{"compound": "dried amorphous SiO2, with strained, exposed Si and 1.4 free OH per nm²", "system": "C atom (in C6H16HfN2; bonded to 3 H and N; C-N 1.47 Å) of reacted Hf(NEtMe)4 (split into C6H16HfN2 (on O and Si) and 2 × C3H8N (on Si)), coverage 0.69 per nm²", "method": "r2SCAN on r2SCAN+rVV10 geometries", "remark": "one small patch, and a learned potential made the glass; the surface is metastable, as it has a lower form; other products may be lower", "Bader charge of C (ground state) [e]": 0.34, "Bader charge of C (with the core hole, counting its charge) [e]": -0.77, "adsorbate's gain of Bader electrons with the core hole (which overstates the charge transfer)": 0.10}
{"compound": "bare (0001)-oriented ruthenium surface", "system": "C atom (bonded to 3 H and C, and to Ru of the surface) of intact adsorbed acetylacetone (enol), coverage = 0.99/nm2", "method": "r2SCAN on r2SCAN+rVV10 geometries", "Bader charge of C (ground state) [e]": -0.08, "Bader charge of C (with the core hole, counting its charge) [e]": -1.13, "adsorbate's gain of Bader electrons with the core hole (which overstates the charge transfer)": 0.66}
{"compound": "bare (111)-oriented copper surface", "system": "C atom (bonded to O and Ru) of intact adsorbed tricarbonyl(1,3-cyclohexadiene)ruthenium, coverage = 1.14/nm2", "method": "r2SCAN on r2SCAN+rVV10 geometries", "remark": "at best metastable, as a reacted form is lower", "Bader charge of C (ground state) [e]": 0.97, "Bader charge of C (with the core hole, counting its charge) [e]": 0.28, "adsorbate's gain of Bader electrons with the core hole (which overstates the charge transfer)": 0.94}
{"compound": "surface-hydroxylated m-HfO₂(1̄11) (2.3 OH_t and 2.3 OH_br per nm²)", "system": "C atom (in C6H16HfN2; bonded to 2 H, N and C; C-N 1.49 Å, C-C 1.53 Å) of the adsorbed product of the step O-H* + O-Hf(NEtMe)3* → (O)2Hf(NEtMe)2* + HNEtMe (earlier: Hf(NEtMe)4 binds at O-H and loses NEtMe as HNEtMe), coverage = 0.76/nm2", "method": "r2SCAN on r2SCAN+rVV10 geometries", "remark": "the product may have lower forms", "Bader charge of C (ground state) [e]": 0.29, "Bader charge of C (with the core hole, counting its charge) [e]": -0.77, "adsorbate's gain of Bader electrons with the core hole (which overstates the charge transfer)": 0.17}
{"compound": "O-covered Mo(110) (0.50 ML, threefold sites, 2×1)", "system": "C atom (in CH3; bonded to 3 H, and to 3 Mo of the surface) of reacted GaMe3 (split into C2H6Ga (on O) and CH3 (on Mo)), coverage = 0.89/nm2", "method": "r2SCAN on r2SCAN+rVV10 geometries", "remark": "other products may be lower", "Bader charge of C (ground state) [e]": -0.55, "Bader charge of C (with the core hole, counting its charge) [e]": -1.25, "adsorbate's gain of Bader electrons with the core hole (which overstates the charge transfer)": 0.56}
{"compound": "bare (001) surface of C54-TiSi₂", "system": "C atom (in C2H5; bonded to 3 H and C, and to Ti of the surface) of reacted GaEt3 (split into C4H10Ga (on Si and Ti) and C2H5 (on Si and Ti)), coverage = 0.64/nm2", "method": "r2SCAN on r2SCAN+rVV10 geometries", "remark": "the thin slab distorts; the surface is metastable, as it has a lower form; other products may be lower", "Bader charge of C (ground state) [e]": -0.09, "Bader charge of C (with the core hole, counting its charge) [e]": -1.16, "adsorbate's gain of Bader electrons with the core hole (which overstates the charge transfer)": 0.44}
{"compound": "bare (110)-oriented tungsten surface", "system": "C atom (in C6H15O3Si; bonded to 2 H, O and C; C-O 1.43 Å, C-C 1.51 Å) of reacted Si(OEt)4 (split into C6H15O3Si (on W) and C2H5O (on W)), coverage = 0.88/nm2", "method": "r2SCAN on r2SCAN+rVV10 geometries", "remark": "other products may be lower", "Bader charge of C (ground state) [e]": 0.53}
{"compound": "clean NiAl(110)", "system": "C atom (in C4H10Ga; bonded to 2 H, C and Ga; one of 2 alike) of reacted GaEt3 (split into C4H10Ga (on Al and Ni) and C2H5 (on Al and Ni)), coverage = 1.08/nm2", "method": "r2SCAN on r2SCAN+rVV10 geometries", "remark": "other products may be lower", "Bader charge of C (ground state) [e]": -0.30, "Bader charge of C (with the core hole, counting its charge) [e]": -1.17, "adsorbate's gain of Bader electrons with the core hole (which overstates the charge transfer)": 0.62}
{"compound": "Ir", "space_group": "Fm3̄m", "system": "one carbon atom captured by a single vacancy, nearest neighbors of C: 5 Ir", "method": "r2SCAN meta-GGA", "Bader charge of C [e]": -0.54, "Bader volume of C [Å³]": 7.7}
{"compound": "pristine am-InGaZnO₄ surface", "system": "C atom (in C6H15O3Si; bonded to 3 H and C; one of 3 alike) of reacted Si(OEt)4 (split into C6H15O3Si (on O and Zn) and C2H5O (on Zn)), coverage = 0.86/nm2", "method": "r2SCAN on r2SCAN+rVV10 geometries", "remark": "one small patch, and a learned potential made the glass; other products may be lower", "Bader charge of C (ground state) [e]": 0.02, "Bader charge of C (with the core hole, counting its charge) [e]": -1.11, "adsorbate's gain of Bader electrons with the core hole (which overstates the charge transfer)": 0.11, "range of the initial-state C 1s shifts over the like atoms (highest less lowest) [eV]": 0.27}
{"compound": "bare (111)-oriented aluminum surface", "system": "C atom (in C2H5Zn; bonded to 3 H and C) of reacted ZnEt2 (split into C2H5Zn (on Al) and C2H5 (on Al)), coverage = 0.91/nm2", "method": "r2SCAN on r2SCAN+rVV10 geometries", "remark": "other products may be lower", "Bader charge of C (ground state) [e]": 0.01}
{"compound": "clean m-ZrO₂(1̄11)", "system": "C atom (bonded to O and Mo, and to O of the surface) of intact adsorbed Mo(CO)6, coverage = 0.75/nm2", "method": "r2SCAN on r2SCAN+rVV10 geometries", "Bader charge of C (ground state) [e]": 1.24, "Bader charge of C (with the core hole, counting its charge) [e]": 0.40, "adsorbate's gain of Bader electrons with the core hole (which overstates the charge transfer)": 0.71}
{"compound": "Si(100)-(2×1) slab with one NH₂ at the same end of every dimer in a row and one H at the opposite end", "system": "C atom (in C5H8O2; bonded to 2 C and O) of reacted acetylacetone (enol) (inserted into a surface Si-Si bond), coverage = 0.85/nm2", "method": "r2SCAN on r2SCAN+rVV10 geometries", "remark": "other products may be lower", "Bader charge of C (ground state) [e]": 0.37, "Bader charge of C (with the core hole, counting its charge) [e]": -0.62, "adsorbate's gain of Bader electrons with the core hole (which overstates the charge transfer)": 0.23}
{"compound": "a-Al₂O₃ (7.2 OH/nm²)", "system": "C atom (in C2F3O2; bonded to 2 O and C) of reacted CF3COOH (split into C2F3O2 (on Al) and H (on O)), coverage = 0.90/nm2", "method": "r2SCAN on r2SCAN+rVV10 geometries", "remark": "one small patch, and a learned potential made the glass; the surface is metastable, as it has a lower form; other products may be lower", "Bader charge of C (ground state) [e]": 1.80}
{"compound": "clean TiN(100)", "system": "C atom (bonded to 3 H and C) of intact adsorbed acetic acid, coverage = 0.86/nm2", "method": "r2SCAN on r2SCAN+rVV10 geometries", "Bader charge of C (ground state) [e]": 0.04}
{"compound": "NH₂- and NH-covered beta-phase Si₃N₄(0001) (6.0 and 6.0 per nm², respectively)", "system": "C atom (in C4H8O; bonded to 3 H and C) of reacted butanal (turned into C4H10NO (with NH2 from the slab, on Si)), coverage = 0.67/nm2", "method": "r2SCAN on r2SCAN+rVV10 geometries", "remark": "other products may be lower", "Bader charge of C (ground state) [e]": 0.03, "Bader charge of C (with the core hole, counting its charge) [e]": -1.09, "adsorbate's gain of Bader electrons with the core hole (which overstates the charge transfer)": 0.09}